Computed values

formula	symmetry	system	functional	result
Nb5Mo4	P-3m1	-	PET-OMat-S (machine-learned potential)	G_VRH 54.86 GPa; Young's modulus E in the Hill approximation 151.2 GPa; ν_H 0.378; isotropic aggregate V_P 5.521 km/s; aggregate shear-wave velocity V_S 2.446 km/s; θ_D from the mean sound velocity 319.2 K
Y4Sb3Bi	P2/c	-	PET-OMat-S (machine-learned potential)	aggregate shear-wave velocity V_S 2.163 km/s; θ_D from the mean sound velocity 229.8 K
MgZnSiAl2	I4mm, No. 107	+2% [110] uniaxial strain	DFT-PBEsol	atomic volume 18 Å^3/atom
Tl2SeCl4Br2	I4/mmm	+1.5% biaxial strain in the (001) plane	DFT-PBEsol	calculated direct band gap 2.235 eV